Computed values

According to r²SCAN, Al₂GeMn in P6₃/mmc (at the lattice parameters of MnAl₂Si) has a DOS near EF (about ±0.2 eV) of 0.389 states/eV per atom. At the DFT-LDA level, Ca₂Ga₄Sr in Immm shows a DOS near EF (about ±0.2 eV) of 0.623 states/eV per atom. At the OFR2 level, CuTa in P4/nmm shows a DOS near EF (about ±0.2 eV) of 0.755 states/eV per atom and a Fermi-surface average of vF of 4.537 10⁵ m/s. At the GGA-PBEsol level, BCd₂Pd₆ in Fm3̄m shows a DOS near EF (about ±0.2 eV) of 0.334 states/eV per atom, a GH of 52.76 GPa, a Young's modulus (Voigt–Reuss–Hill average) of 143.5 GPa, an elastic tensor component C11 of 219.7 GPa, an elastic tensor component C12 of 146.5 GPa and an elastic tensor component C44 of 67.44 GPa. At the BLYP level, C₃MoNTi₃ in R3m (biaxial ε∥ = -2.25%, (101̄0) plane) shows a DOS near EF (about ±0.2 eV) of 0.380 states/eV per atom. At the HSE level, Al₄CuNi in C2/m shows a DOS near EF (about ±0.2 eV) of 0.315 states/eV per atom. At the r2SCAN+rVV10 level, Pt3Ge in P63/mmc shows a DOS near EF (about ±0.2 eV) of 0.625 states/eV per atom. According to r²SCAN, Cr₂PdTe₄ in C2/m (at the lattice parameters of PdTi₂Te₄) has a DOS near EF (about ±0.2 eV) of 0.466 states/eV per atom, a spin polarization ratio near the Fermi energy of 6.85 % and a largest single-site spin moment (m_max) of 3.316 μB. At the DFT-LDA level, Mg₂O₃Ta in P3̄m1 shows a DOS near EF (about ±0.2 eV) of 0.142 states/eV per atom. According to DFT-LDA, Ag₂BeSe₄Sn in I4̄2m has a DOS near EF (about ±0.2 eV) of 0.120 states/eV per atom. At the GGA-PBEsol level, CaF₆InV in P312 shows a DOS near EF (about ±0.2 eV) of 0.904 states/eV per atom, a spin polarization ratio near the Fermi energy of 100 % and a largest single-site spin moment (m_max) of 1.855 μB. According to r²SCAN, ordered Hf₀.₅Ti₀.₅Au in C2/m (+2.4% [100] uniaxial strain) has a DOS near EF (about ±0.2 eV) of 0.470 states/eV per atom, a spin polarization ratio near the Fermi energy of 18.24 %, a largest single-site spin moment (m_max) of 1.234 μB, a strain-induced change in total energy of 5.631 meV/atom and a uniaxial stress (+ tensile, − compressive) of 4.201 GPa. According to AM05, Ag₂CuO₄Si in I4̄ has a DOS near EF (about ±0.2 eV) of 0.855 states/eV per atom, a spin polarization ratio near the Fermi energy of -45.79 % and a largest single-site spin moment (m_max) of 0.351 μB. At the r2SCAN+rVV10 level, Co₄LaNb in F4̄3m shows a DOS near EF (about ±0.2 eV) of 1.270 states/eV per atom. At the r²SCAN level, InNi₃Pd₃Sn in Pm (biaxial ε∥ = +1%, (010) plane) shows a DOS near EF (about ±0.2 eV) of 0.717 states/eV per atom, a strain-induced change in total energy of 2.236 meV/atom and a mean in-plane stress (negative in compression) of 2.549 GPa. At the GGA-PBEsol level, Fe4NiAl5 in P4/mmm shows a DOS near EF (about ±0.2 eV) of 0.902 states/eV per atom, a spin polarization ratio near the Fermi energy of -60.31 %, a largest single-site spin moment (m_max) of 0.747 μB, a MAE (positive for easy axis) of 0.006 meV/atom, a MAE per unit volume (positive for easy-axis anisotropy) of 0.090 MJ/m³ and an orbital moment of the most magnetic element of 0.035 μB. At the GGA-PBEsol level, Fe₃Ni₅ in R3̄m ((0001)-plane biaxial strain: +1.6%, cell clamped out of plane) shows a DOS near EF (about ±0.2 eV) of 0.911 states/eV per atom, a spin polarization ratio near the Fermi energy of -58.02 %, a largest single-site spin moment (m_max) of 2.555 μB, a strain-induced change in total energy of 8.499 meV/atom and a mean in-plane stress (negative in compression) of 7.686 GPa. According to r2SCAN-L, CoMn₅ in P6̄2m (strained +4.5% in shear between [0001] and [112̄0]) has a DOS near EF (about ±0.2 eV) of 1.305 states/eV per atom. According to GGA-PBEsol, ordered Hf₁.₅Ti₀.₅Pt₃ in Amm2 has a DOS near EF (about ±0.2 eV) of 0.508 states/eV per atom. At the MVS level, Pd6Se in R-3m (remark: doubtful: the average over energy may be far from the value at the Fermi level itself, and can even change the other way) shows a DOS near EF (about ±0.2 eV) of 0.833 states/eV per atom. At the DFT-LDA level, Ba₂CuPd₃Zn₄ in C222 shows a DOS near EF (about ±0.2 eV) of 0.469 states/eV per atom. At the DFT-LDA level, Zr3Co2Cu in P4/mmm (+1% biaxial strain in the (001) plane) shows a DOS near EF (about ±0.2 eV) of 0.945 states/eV per atom. At the GAM level, RuSn₅U in P4/mmm shows a DOS near EF (about ±0.2 eV) of 1.598 states/eV per atom and a largest single-site spin moment (m_max) of 0.076 μB. At the BEEF-vdW level, Br₆Rb₂Ta in Fm3̄m shows a DOS near EF (about ±0.2 eV) of 1.220 states/eV per atom, a GH of 5.67 GPa, a Young's modulus (Voigt–Reuss–Hill average) of 14.60 GPa, an elastic tensor component C11 of 16.27 GPa, an elastic tensor component C12 of 9.04 GPa and an elastic tensor component C44 of 7.66 GPa. At the GGA-PBEsol level, Bi₂Na in Fd3̄m (remark: doubtful: the k-mesh, or the interpolation on it, may be too coarse) shows a DOS near EF (about ±0.2 eV) of 0.308 states/eV per atom. At the GGA-PBEsol level, Mo2ZnC in R-3m shows a DOS near EF (about ±0.2 eV) of 0.724 states/eV per atom and a Fermi-surface average of vF of 3.676 10⁵ m/s. At the WC level, Ge₅Pb₃ in R3m shows a DOS near EF (about ±0.2 eV) of 0.376 states/eV per atom. At the rMS-RPBEl level, CaPdP in P63/mmc (+1% biaxial strain in the (10-10) plane) shows a DOS near EF (about ±0.2 eV) of 0.543 states/eV per atom, a strain-induced change in total energy of 1.721 meV/atom and a mean in-plane stress (negative in compression) of 1.339 GPa. According to WC, Al₅Cu₄Fe in P4/mmm has a DOS near EF (about ±0.2 eV) of 0.248 states/eV per atom. According to r²SCAN, Ag₂FeS₄Tl in I4̄ has a DOS near EF (about ±0.2 eV) of 0.159 states/eV per atom, a spin polarization ratio near the Fermi energy of 9.14 % and a largest single-site spin moment (m_max) of 3.657 μB. According to PBEsol+SOC, CoFe₂ in P3̄m1 (biaxial ε∥ = +2.4%, (0001) plane) has a DOS near EF (about ±0.2 eV) of 0.687 states/eV per atom, a largest single-site spin moment (m_max) of 2.542 μB and a max. abs. orbital moment on a single atom of 0.085 μB. According to r²SCAN, Mn₂NiPd₃ in C2/m (-2.4% [010] uniaxial strain) has a DOS near EF (about ±0.2 eV) of 0.551 states/eV per atom, a spin polarization ratio near the Fermi energy of -49.66 % and a largest single-site spin moment (m_max) of 4.072 μB.